DFT results

crystal & space group & functional & result \\
\hline
ULa6O12 & R-3 & r2SCAN & elastic constant (C11) 203 GPa; elastic constant (C12) 105 GPa; elastic constant (C13) 81.0 GPa; elastic constant (C33) 206 GPa; elastic constant (C44) 51.9 GPa; elastic constant (C14) -3.6 GPa \\
CuSr2O2Cl2 & I4/mmm & r2SCAN & elastic constant (C11) 152 GPa; elastic constant (C12) 68.9 GPa; elastic constant (C13) 33.3 GPa; elastic constant (C33) 58.1 GPa; elastic constant (C44) 32.4 GPa; elastic constant (C66) 70.5 GPa \\
MgRh3S6O24 & R3 & r2SCAN & elastic constant (C11) 108 GPa; elastic constant (C12) 30.1 GPa; elastic constant (C13) 49.2 GPa; elastic constant (C33) 107 GPa; elastic constant (C44) 50.5 GPa; elastic constant (C14) -6.9 GPa \\
ScCuSrSe3 & P21/m & r2SCAN & elastic constant (C44) 30.3 GPa; elastic constant (C55) 28.3 GPa; elastic constant (C66) 42.9 GPa; elastic constant (C15) -5.3 GPa; elastic constant (C25) -1.2 GPa; elastic constant (C35) 4.6 GPa \\
InAgF4 & P21/c & r2SCAN & elastic constant (C11) 64.3 GPa; elastic constant (C12) 47.6 GPa; elastic constant (C13) 40.8 GPa; elastic constant (C22) 79.5 GPa; elastic constant (C23) 54.5 GPa; elastic constant (C33) 88.0 GPa \\
Cu3NaF7 & C2/c & r2SCAN & elastic constant (C44) 21.9 GPa; elastic constant (C55) 40.3 GPa; elastic constant (C66) 30.5 GPa; elastic constant (C15) -31.0 GPa; elastic constant (C25) 1.0 GPa; elastic constant (C35) -22.0 GPa \\
Ba4SeS3 & P2/m & r2SCAN+rVV10 & elastic constant (C46) -0.8 GPa \\
In2Cu2PdNiHf2 & P-4m2 & r2SCAN & elastic constant (C11) 238 GPa; elastic constant (C12) 74.3 GPa; elastic constant (C13) 132 GPa; elastic constant (C33) 180 GPa; elastic constant (C44) 83.8 GPa; elastic constant (C66) 27.6 GPa \\
Cr3RhAs4 & P2/m & r2SCAN & elastic constant (C46) -6.3 GPa \\
MgLa4Te7 & Cm & r2SCAN+rVV10 & elastic constant (C44) 18.7 GPa; elastic constant (C55) 15.0 GPa; elastic constant (C66) 30.3 GPa; elastic constant (C15) -1.8 GPa; elastic constant (C25) 0.5 GPa; elastic constant (C35) 2.0 GPa \\
Ca3Na2Si3O10 & C2/c & r2SCAN & elastic constant (C44) 52.4 GPa; elastic constant (C55) 53.5 GPa; elastic constant (C66) 54.1 GPa; elastic constant (C15) 37.6 GPa; elastic constant (C25) 1.3 GPa; elastic constant (C35) 16.1 GPa \\
PtMnCaGe2 & I-4m2 & r2SCAN & elastic constant (C11) 157 GPa; elastic constant (C12) 48.3 GPa; elastic constant (C13) 66.0 GPa; elastic constant (C33) 178 GPa; elastic constant (C44) 53.3 GPa; elastic constant (C66) 39.6 GPa \\